DFT results

Ca2NiGa7 (space group P-4m2) was studied in r2SCAN meta-GGA, where its λ_dip (reflectance) equals 470 nm and its dip reflectivity R_dip equals 57 %.

Within r2SCAN+rVV10, Ca4La2Bi3O2 (space group I4/mmm) is found to have a λ_dip (reflectance) of 410 nm and a dip reflectivity R_dip of 29 %.